- titanium at the Σ13 (320)[001] symmetric tilt boundary of face-centered cubic Cu, Cu substitutional site, 2.5 Å off the boundary plane, 1 solute/0.69 nm²: r2SCAN (remark: this method missed its lab check) solute segregation energy, referenced to a substitutional site in bulk Cu (negative values favour segregation) 0.03 eV